Calculated properties

cesium cadmium scandium chloride Cs₄CdSc₂Cl₁₂ (R3̄m), sheared by +1.12% between the [112̄0] and [11̄00] axes
functional: HSE06 hybrid DFT
computed energy band gap: 5.02 eV

C₁₀H₆S₂ (P1̄)
functional: SG4
computed energy band gap: 2.48 eV

WIr₂Co intermetallic (Ama2)
functional: BEEF-vdW
computed energy band gap: 0.00 eV

barium nickel oxide Ba₃NiO₄ (R3̄c), +1% uniaxial deformation along [0001]
functional: HSE06 hybrid DFT
computed energy band gap: 3.49 eV